Computed values

| crystal | lab value | theory | remark | result |
|---|---|---|---|---|
| ZnO(0001) covered by ErAs | - | r2SCAN with HSE06 band edges | this method failed its lab check; 4f levels left out | electron barrier -1.13 eV; hole barrier 3.63 eV |
| ZnO(10-10) covered by ScP | - | r2SCAN with HSE06 band edges | this method failed its lab check | electron barrier -0.17 eV; hole barrier 2.67 eV |
| cubic ScS(100)/tetragonal BaHfN₂(001) | - | r2SCAN+rVV10 with HSE06 band edges | this method failed a lab check: a barrier's change between two metals on one substrate | electron barrier 0.57 eV; hole barrier 1.57 eV |
| tetragonal Ta₅Si₃(110)/rhombohedral Ba₂NF(0001) | - | r2SCAN+rVV10 with HSE06 band edges | this method failed a lab check: a barrier's change between two metals on one substrate | electron barrier 0.96 eV; hole barrier 0.88 eV |
| hexagonal Hf₅Ge₃(10-10)/cubic GaAs(110) | - | r2SCAN+rVV10 with HSE06 band edges | this method failed a lab check: a barrier's change between two metals on one substrate | electron barrier 0.56 eV; hole barrier 0.75 eV |
| β-Ga₂O₃(001) covered by NbAl₃ | - | r2SCAN with HSE06 band edges | this method failed its lab check | electron barrier -0.14 eV; hole barrier 4.32 eV |
| orthorhombic TiSi(001)/tetragonal InGaSb₂(100) [zincblende (110)] | - | r2SCAN+rVV10 with HSE06 band edges | this method failed a lab check: a barrier's change between two metals on one substrate | electron barrier -0.13 eV; hole barrier 0.24 eV |
| AlN(0001) covered by CaAu₅ | - | r2SCAN with HSE06 band edges | this method failed its lab check | electron barrier 2.43 eV; hole barrier 3.18 eV |
| WSi2 on GaAs(110) | WSi2 on GaAs: Schottky barrier for electrons = 0.7 eV (sputtered WSi2 under Ti-Pt-Au, ideality factor 1.4) | r2SCAN with HSE06 band edges | this method failed a lab check: a barrier's change between two contacts on one III–V crystal; this method failed a lab check: a barrier's change between two nitrides or other such compounds on Si or Ge | electron barrier 0.59 eV; hole barrier 0.63 eV |
| interface between CuZn(110) and β-YF3-type YF₃(001) | - | r2SCAN+rVV10 with HSE06 band edges | - | electron barrier 4.30 eV |
| AlP(110) covered by ZrGe₂ | - | r2SCAN with HSE06 band edges | this method failed a lab check: a barrier's change between two contacts on one III–V crystal; this method failed a lab check: a barrier's change between two nitrides or other such compounds on Si or Ge | electron barrier 0.70 eV; hole barrier 1.56 eV |
| P6/mmm NbAu2(11-20) on I-42m Ag2ZnSnS4(001) | - | r2SCAN+rVV10 with HSE06 band edges | this method failed a lab check: a barrier's change between two metals on one substrate | electron barrier 0.56 eV; hole barrier 0.76 eV |